DFT results

According to TM, Ge_P in Cs1 H1 Na1 P1 [P3m1, #156] (25% Ge substitution) (remark: doubtful: the cells may differ in a second way, such as a distortion that only some of them made, so their differences needn't come from the stated change) has a theoretical occupied-unoccupied gap of 0.000 eV. According to MS0, a two-dimensional structure of Bi1 Sb1 Se1 Te2 [R3̄m, #166] (2L) has an ionization potential (IP) of 5.08 eV. According to MACE-MPA-0 (machine-learned potential), the (010) surface of B2 Fe1 Ni1 [P2₁/m, #11] (4.5 Å thick film) has a surface formation energy of 2.46 J/m². According to MS2, As2 Ga1 In3 Sb2 [Amm2, #38] has a V/N of 29.9 Å³/atom. At the DFT-PBEsol level, a neutral Ga vacancy (8-fold site) in Mg2Ga5 [I4/mmm] (28-atom cell, Mg-rich) shows a ΔE_f of 0.96 eV. According to DFT-PBEsol, the (11-20) surface of CuCrS2 [R3m] (5.2 Å film) has an avg. NN distance r_NN of 2.238 Å, a slab thickness d between the centres of the outermost atoms of 3.694 Å and a smallest interatomic separation of 2.182 Å. At the DFT (LDA) level, the (110) surface of MoRu3Al2 [P4/mmm] (4.2 Å film) shows an E_vac − E_F of 4.80 eV. According to DFT-r2SCAN, Ag3 Au5 In6 Sn2 [Pmm2, #25] has a lattice parameter along the a axis of 3.682 Å, a b-axis lattice constant of 8.775 Å and a cell length c of 10.54 Å. According to DFT-PBEsol, the (101) surface of Nb2 Si2 Ti1 [P4/mbm, #127] (9.2 Å thick film) has a theoretical VBM–CBM gap of 0.00 eV. At the HSE06+D3 level, a two-dimensional structure of I6 Li2 Pd1 [P3̄1m, #162] (2L) shows a cleavage energy of 0.14 J/m². At the SevenNet-0 (machine-learned potential) level, AgGaSeS [Pc] shows a polycrystalline shear wave velocity of 1.736 km/s and a Debye temperature from elastic constants of 201.8 K. According to MACE-MPA-0 (machine-learned potential), Ge_Zn in kesterite-type CZTS (1-in-4 replacement) has a ΔE_sub of 1.84 eV. According to DFT-HSE06, the (010) surface of Sc5AlN6 [Cmmm] (13.2 Å film) has a theoretical minimum direct band gap of 1.182 eV. At the r²SCAN+D3(BJ)+SOC level, Ba1 Ga2 Pt2 [P4/nmm, #129] shows an enthalpy of formation of -0.83 eV atom⁻¹. According to DFT-r2SCAN, B1 Ca1 Ni4 [P6/mmm, #191] has an average DOS within approximately ±0.4 eV of the Fermi level of 0.899 states/eV per atom. According to DFT-HSE06, the (110) surface of WCr3 [Fm-3m] (4.1 Å film) has a theoretical VBM–CBM gap of 0.00 eV.